Computed values

Formula & System & Method & Remark & Result \\
\hline
the aqueous cleavage of the Si-C bond of SiF3-C6H5 (a cluster model of a low-k film, as made or after a plasma) by HF2⁻ & 3 further explicit waters, etchant at 1 mol/L, associative path & ωB97M-V/SMD//B3LYP-D4 & this method missed its lab check; no saddle was found, so a constrained structure stands in for it & ΔE$_{elec}$ of TS1 (Si-F formation) vs. separated reactants -27.8 kJ/mol \\
thermal ALD of MoSi$_{2}$ on Mo/Si-terminated tetragonal MoSi$_{2}$(110) from MoO$_{2}$Br$_{2}$, then Si$_{3}$H$_{8}$ & doses: 10 Pa for 2 s then 100 Pa for 10 s, with 5 s purges & a mean-field microkinetic model on rev-vdW-DF2 (worse than guessing on published processes) & this model missed its lab check; some by-products' volatility is assumed; no growth of MoSi2, with solid SiO2 favoured; that may be false, as this functional puts deposition too far uphill & net growth per cycle (GPC) of Mo at 100 °C 0.00 atoms/nm²; net growth per cycle (GPC) of Si at 100 °C 0.00 atoms/nm²; net growth per cycle (GPC) of Mo at 300 °C 0.00 atoms/nm²; net growth per cycle (GPC) of Si at 300 °C 0.00 atoms/nm²; net growth per cycle (GPC) of Mo at 400 °C 0.00 atoms/nm²; net growth per cycle (GPC) of Si at 400 °C 0.00 atoms/nm² \\